Relaxed structures from a DFT study of the gas-phase abstraction Al(CH3CH(CH3)O)(CH3)2 + F → Al(CH3C(CH3)O)(CH3)2 + HF

They can include metastable forms and fragments. Learned potentials proposed many of the starting structures.

The reactants' complex (1 Al, 5 C, 1 F, 13 H and 1 O atoms, doublet), relaxed in ωB97X-D3(BJ):
21
pbc="F F F"
Al -0.757 0.127 1.222
C -1.349 -1.142 2.573
H -1.213 -0.755 3.595
H -0.818 -2.103 2.487
H -2.425 -1.345 2.434
C 1.516 0.198 1.961
H 1.338 0.435 3.014
H 1.776 1.013 1.28
H 1.815 -0.82 1.694
C -0.17 -0.783 -2.704
H -0.13 -0.309 -3.698
H -0.993 -1.513 -2.696
H 0.774 -1.327 -2.535
C -0.375 0.258 -1.608
H -1.323 0.795 -1.809
C 0.754 1.286 -1.576
H 0.571 2.039 -0.793
H 0.836 1.813 -2.54
H 1.716 0.786 -1.375
O -0.484 -0.411 -0.365
F -1.06 1.758 1.439
